With HSEsol, we obtain for K2Cd2InP3 in No. 38 a calculated electronic band gap of 1.19 eV.
Calculations on CsAlI4 in No. 11 with DFT-HSE06 yield a calculated electronic band gap of 4.19 eV.
Calculations on KYF4 in No. 123 with DFT-HSE06 yield a calculated electronic band gap of 8.80 eV.
With an optimally tuned hybrid with spin-orbit coupling, we obtain for BaPo in No. 225 a calculated electronic band gap of 1.77 eV.
With r2SCAN+U, we obtain for K2FeO3 in No. 14 a calculated electronic band gap of 1.57 eV.
With DFT-r2SCAN, we obtain for Na2Au2In in No. 127 a calculated electronic band gap of 0.00 eV.
Calculations on BaCaThO4 in No. 36 with DFT-r2SCAN yield a calculated electronic band gap of 3.61 eV.
Calculations on CaMgSn in No. 216 with DFT-r2SCAN yield a calculated electronic band gap of 0.86 eV.
Calculations on KCrF5 in No. 15 with r2SCAN+U yield a calculated electronic band gap of 1.55 eV.
With DFT-HSE06, we obtain for K3As in No. 160 a calculated electronic band gap of 0.05 eV.
With DFT-HSE06, we obtain for HfSeBr2 in No. 12 a calculated electronic band gap of 2.19 eV.
With DD-r2SCANH with spin-orbit coupling, we obtain for Li2CuTaSe4 in No. 111 a calculated electronic band gap of 3.51 eV.
Calculations on CaGeSi in Cmcm with DFT-PBE yield a calculated electronic band gap of 0.00 eV.
With DD-RSH-CAM with spin-orbit coupling, we obtain for CsAcSiS4 in No. 19 a calculated electronic band gap of 5.03 eV.
Calculations on Cs2PbPdCl6 in No. 139 (nonmagnetic calculation) with r2SCAN+rVV10 yield a calculated electronic band gap of 0.00 eV.
With DFT-r2SCAN, we obtain for Ca2Be2ZrN4 in No. 166 a calculated electronic band gap of 1.27 eV.
Calculations on LaBiOSe2 in No. 129 with DFT-HSE06 yield a calculated electronic band gap of 1.05 eV.
Calculations on Hg2TeO3 in No. 28 with r2SCAN+D4 yield a calculated electronic band gap of 2.40 eV.
With DFT-HSE06, we obtain for cotunnite-type BaH2 a calculated electronic band gap of 3.79 eV.
Calculations on Na6BiH2Br in No. 225 with DD-RSH-CAM with spin-orbit coupling yield a calculated electronic band gap of 2.38 eV.
Calculations on Mn2Co4SnSb in P4/mmm with DFT-PBE yield a calculated electronic band gap of 0.00 eV.
Calculations on BaSmCuS3 in No. 63 with DFT-PBE (remark: 4f levels left out) yield a calculated electronic band gap of 1.15 eV.
Calculations on antifluorite Mg2C (nonmagnetic calculation) with DFT-r2SCAN yield a calculated electronic band gap of 1.11 eV.
Calculations on cubic Na3SbS4 with DFT-HSE06 yield a calculated electronic band gap of 3.10 eV.
With DD-r2SCANH with spin-orbit coupling, we obtain for Li2SiTeO6 in No. 163 a calculated electronic band gap of 7.16 eV.
Calculations on CaAl12O19 in P63/mmc with DFT-HSE06 yield a calculated electronic band gap of 6.43 eV.
With DFT-HSE06, we obtain for LiCaBi in F-43m a calculated electronic band gap of 1.95 eV.
With HSEsol, we obtain for ZrCu2P2 in No. 164 a calculated electronic band gap of 0.00 eV.
With DFT-HSE06, we obtain for Li3Y3ZrO8 in No. 21 a calculated electronic band gap of 5.92 eV.
Calculations on Be(BF4)2 in No. 81 with DFT-HSE06 yield a calculated electronic band gap of 10.90 eV.
With DFT-PBE, we obtain for MoCl5 in No. 12 a calculated electronic band gap of 0.00 eV.
With r2SCAN+rVV10, we obtain for MnZn2As2 in I-42m a calculated electronic band gap of 0.53 eV.